DFT results

Within MACE-MPA-0 (machine-learned potential), Zn2Cd2SeTe3 in R3m (2 + 2 superlattice) is found to have a B0 of 40 GPa. V2Ru3Ir3 in R-3m (1 + 1 superlattice) was studied in r2SCAN meta-GGA, where its formation energy per atom equals -0.35 eV atom⁻¹. In the lab, MnPd2Ge (Fm-3m) shows a saturation moment per atom of 0.8 μB. MnPd2Ge in Cmcm was studied in GGA-PBEsol, where its magnetization M equals 1.03 μB per atom. Within DFT-LDA, VGeO2 in R-3m is found to have a calculated energy gap of 0.00 eV. TaTiW2 in Pmmm (3 + 3 superlattice) was studied in r2SCAN meta-GGA, where its average distance from Ta to its 8 nearest neighbors equals 2.787 angstrom. MnFeCo2Si2 in Pmc2_1 (1 + 1 superlattice) was studied in optPBE-vdW, where its magnetization M equals 0.88 μB per atom. Within MS-B86bl, Nb2CoIrNi8 in P-4m2 (1 + 1 superlattice) (remark: doubtful: it includes the strain energy of another functional's geometry) is found to have a formation energy per atom of -0.24 eV atom⁻¹. Hg3ZnSe2Te2 in P3m1 was studied in MACE-MPA-0+D3(BJ) (machine-learned potential), where its B0 equals 44 GPa. Sc3ZnN in Pm-3m was studied in r2SCAN meta-GGA, where its V/N equals 16.9 Å³ per atom. rock-salt LaN in Fm-3m was studied in HSE06 hybrid DFT, where its calculated energy gap equals 0.81 eV. Within HSE06 hybrid DFT, MnSe in P6_3/mmc (remark: not the ground state) is found to have a maximum spin magnetic moment on a single atom of 4.443 Bohr magnetons. 1T-VSeS (1 + 1 superlattice) was studied in vdW-DF-cx, where its D(E) averaged from about 0.4 eV below to about 0.4 eV above EF equals 0.671 states/eV per atom. Within GGA-PBEsol, SrCaO2 in P-3m1 (3 + 3 superlattice) is found to have a ⟨ε∞⟩ of 3.892, a static refractive index n(0) averaged over directions of 1.973 and a refractive index difference ne − no of 0.003. TaWRu4In2 in R-3m (1 + 1 superlattice) was studied in r2SCAN meta-GGA, where its volumetric mass density equals 13.23 g/cc, its average nearest-neighbour interatomic distance equals 2.719 angstrom, its lattice parameter a equals 4.456 angstrom, its c equals 21.87 angstrom, its average distance from Ta to its 8 nearest neighbors equals 2.740 angstrom and its average distance from W to its 8 nearest neighbors equals 2.720 angstrom. Within MACE-MPA-0 (machine-learned potential), ZrCuGa in P6_3/mmc is found to have a V/N of 16.6 Å³ per atom. Within HSEsol, Mg2Cd2CoCu3 in P4mm (1 + 1 superlattice) is found to have a D(E) averaged from about 0.4 eV below to about 0.4 eV above EF of 0.258 states/eV per atom, a spin polarization ratio near the Fermi energy of -6.95 % and a maximum spin magnetic moment on a single atom of 1.903 Bohr magnetons. In2AlGaN2As2 in Pm (1 + 1 superlattice) was studied in optB88-vdW, where its D(E) averaged from about 0.4 eV below to about 0.4 eV above EF equals 0.100 states/eV per atom. Ni4CuAu in P-3m1 (1 + 1 superlattice) was studied in GGA-PBEsol, where its volumetric mass density equals 11.48 g/cc, its average nearest-neighbour interatomic distance equals 2.455 angstrom, its lattice parameter a equals 2.598 angstrom, its c equals 12.25 angstrom, its average distance from Cu to its 12 nearest neighbors equals 2.541 angstrom and its average distance from Au to its 12 nearest neighbors equals 2.654 angstrom. PtTe in P63/mmc was studied in r2SCAN meta-GGA, where its formation energy per atom equals -0.20 eV atom⁻¹. CoGaGe in Pnma was studied in DFT-LDA, where its D(E) averaged from about 0.4 eV below to about 0.4 eV above EF equals 0.595 states/eV per atom. Hf2Zr4Pt3Rh3 in Pmmm (1 + 1 superlattice) was studied in OFR2, where its D(E) averaged from about 0.4 eV below to about 0.4 eV above EF equals 0.515 states/eV per atom. Within GGA-PBEsol, CoIrNiPtCu6 in Pm (1 + 1 superlattice) is found to have a formation energy per atom of 0.01 eV atom⁻¹. MoMnFeGa in F-43m was studied in GGA-PBEsol, where its D(E) averaged from about 0.4 eV below to about 0.4 eV above EF equals 0.605 states/eV per atom. Within BLYP, LaPdGa2 in Cmcm is found to have a D(E) averaged from about 0.4 eV below to about 0.4 eV above EF of 0.677 states/eV per atom. Within PET-MAD-S 1.6 (machine-learned potential), Zr2SiGe in Pmc21 (1 + 1 superlattice) is found to have a V/N of 18.3 Å³ per atom. Within PET-OMAD-S (machine-learned potential), Ir2Pb3 in P-3m1 is found to have a B0 of 107 GPa. tetragonal scheelite BiVO4 in I41/a was studied in MS0, where its optical transition energy (median) equals 5.776 eV. RuBC in Pmm2 (1 + 1 superlattice) was studied in PBEsol+DMFT, where its long-time d-shell moment in the paramagnet (maximum over sites) equals 0.254 Bohr magnetons, its largest instantaneous d-electron local moment equals 1.604 Bohr magnetons and its quasiparticle mass renormalization equals 1.226. ordered Ta0.5Nb0.5Cr2 in F-43m was studied in revTPSS (remark: doubtful: it includes the strain energy of another functional's geometry), where its formation energy per atom equals -0.05 eV atom⁻¹. Within r2SCAN meta-GGA, Fe2MnPt2Ni in P4mm (remark: not the ground state) is found to have a V/N of 13.4 Å³ per atom. MoPt2Co in Cmcm was studied in GGA-PBEsol, where its D(E) averaged from about 0.4 eV below to about 0.4 eV above EF equals 1.038 states/eV per atom, its spin polarization ratio near the Fermi energy equals -16.63 % and its maximum spin magnetic moment on a single atom equals 0.712 Bohr magnetons. Within SCAN, Cu2InAlS2TeSe in P1 (1 + 1 superlattice) (remark: doubtful: it includes the strain energy of another functional's geometry) is found to have a formation energy per atom of -0.61 eV atom⁻¹.